DFT results

rhombohedral Y2Fe8Co9 (R-3m)
functional: DFT (r2SCAN)
largest site-resolved magnetic moment: 2.99 μ_B
magnetisation μ_0M: 1.70 T
abs(P(E_F)): 55 %
min(E_non-FM) − E_FM: 138 meV per magnetic atom

orthorhombic K2NiO2 (Ibam)
functional: DFT (r2SCAN)
largest site-resolved magnetic moment: 1.48 μ_B
magnetisation μ_0M: 0.00 T
min(E_non-FM) − E_FM: -22 meV per magnetic atom

LaMoO3 (R-3c)
functional: DFT (r2SCAN)
largest site-resolved magnetic moment: 1.43 μ_B
magnetisation μ_0M: 0.00 T
min(E_non-FM) − E_FM: -231 meV per magnetic atom

orthorhombic Co2Sc3F15 (Pmm2)
functional: r2SCAN+U
largest site-resolved magnetic moment: 3.14 μ_B
magnetisation μ_0M: 0.00 T
min(E_non-FM) − E_FM: -99 meV per magnetic atom

alpha-chromium sesquioxide
functional: r2SCAN+U
largest site-resolved magnetic moment: 2.40 μ_B
magnetisation μ_0M: 0.00 T
min(E_non-FM) − E_FM: -46 meV per magnetic atom
measured: ordered moment 2.8 μB (corundum, for Cr, neutron diffraction)

tetragonal Ca3HgTl (I4/mcm)
functional: DFT (r2SCAN)
largest site-resolved magnetic moment: 0.08 μ_B
magnetisation μ_0M: 0.02 T
abs(P(E_F)): 10 %

orthorhombic Na3TcO4 (Pmn21)
functional: DFT (r2SCAN)
largest site-resolved magnetic moment: 0.93 μ_B
magnetisation μ_0M: 0.00 T
min(E_non-FM) − E_FM: -1.4 meV per magnetic atom

GdPtSn (F-43m)
functional: DFT (r2SCAN)
largest site-resolved magnetic moment: 7.14 μ_B
magnetisation μ_0M: 1.22 T
abs(P(E_F)): 63 %
min(E_non-FM) − E_FM: 24 meV per magnetic atom